1. c-C5(ads) → CCCCC(ads) on Rh(111), ring-C5: a ring of bare carbon atoms: RPBE//rev-vdW-DF2 intrinsic activation energy of the surface step, from the adsorbed reactant 0.29 eV
2. SiFI2(a) → SiI2(a) + F(a) on the Si-terminated (110) face of Mo3Si: r2SCAN+rVV10//rev-vdW-DF2 (remark: the same calculation in rev-vdW-DF2 missed its lab check) intrinsic activation energy of the surface step, from the adsorbed reactant 1.14 eV
3. the reaction NbHCp2* → NbH(Cp)* + (Cp)* on Si-terminated NbSi2(10-12): RPBE//rev-vdW-DF2 (remark: the barrier may be far too high, as the path may not begin at the reactant's lowest pose; the saddle is mainly another motion than the bond's breaking) intrinsic activation energy of the surface step, from the adsorbed reactant 1.35 eV
4. reaction SiH2Cl2* → SiHCl2* + H* on Si-terminated CoSi2(111) precovered with 5.4 SiCl per nm², slab cell with a surface area of 1.12 nm²: RPBE//rev-vdW-DF2 (remark: the reactant is unbound in this method, so this means little) intrinsic activation energy of the surface step, from the adsorbed reactant 1.02 eV
5. reaction Ru(C2H5)Cp(CO)2* → RuCp(CO)2* + C2H5* on Ru(0001) precovered with 7.5 NH per nm², slab cell with a surface area of 1.59 nm²: rev-vdW-DF2 (remark: this method missed its lab check on clean surfaces' barriers) intrinsic activation energy of the surface step, from the adsorbed reactant 0.91 eV, E$_{a}$,app (from the gas-phase reactant) -0.92 eV, ΔE$_{a}$,app (covered − clean), with gas-phase reference states 1.45 eV
6. reaction Al(acac)(CH3)* → Al(acac)* + CH3* on Al/Co-terminated CoAl(110), acac: acetylacetonate: rev-vdW-DF2 (remark: this method missed its lab check; the program warned about an electronic state) intrinsic activation energy of the surface step, from the adsorbed reactant 0.54 eV
7. SiBr$_{3}$Cl* decomposition to SiBr$_{2}$Cl* + Br* on the Si termination of C49-TiSi$_{2}$(021) in the a < c < b cell setting: rev-vdW-DF2 (remark: this method missed its lab check; DFT didn't follow the whole path) intrinsic activation energy of the surface step, from the adsorbed reactant 0.42 eV, E$_{a}$,app (from the gas-phase reactant) -0.02 eV
8. the reaction Ir(acac)3* → Ir(acac)2* + acac* on Ir(211), acac: acetylacetonate: RPBE//rev-vdW-DF2 (remark: DFT didn't follow the whole path) intrinsic activation energy of the surface step, from the adsorbed reactant 1.51 eV, E$_{a}$,app (from the gas-phase reactant) 1.17 eV
9. cyclo[CCHCH$_{2}$CHCHCHCHCH]* → cyclo[CCCH$_{2}$CHCHCHCHCH]* + H* on Cu(111): r2SCAN+rVV10//rev-vdW-DF2 (remark: the same calculation in rev-vdW-DF2 missed its lab check) intrinsic activation energy of the surface step, from the adsorbed reactant 1.11 eV
10. surface reaction OSiO_ads → SiO_ads + O_ads on CoSi(100), Co/Si termination: optB88-vdW//rev-vdW-DF2 (remark: the same calculation in rev-vdW-DF2 missed its lab check) intrinsic activation energy of the surface step, from the adsorbed reactant 0.91 eV
11. F atom transfer from adsorbed PF$_{2}$ to the Si-terminated (112) surface of tetragonal MoSi$_{2}$, leaving PF*: r2SCAN+rVV10//rev-vdW-DF2 (remark: the same calculation in rev-vdW-DF2 missed its lab check) intrinsic activation energy of the surface step, from the adsorbed reactant 0.76 eV
12. the reaction Mo((CH3)3CN)2(N(CH3)2)2* → Mo((CH3)3CN)(N(CH3)2)2* + (CH3)3CN* on Mo(110) precovered with 2.3 (CH3)3CN per nm², 1.75 nm² cell: RPBE//rev-vdW-DF2 (remark: the reactant is unbound in this method, so this means little) intrinsic activation energy of the surface step, from the adsorbed reactant 0.91 eV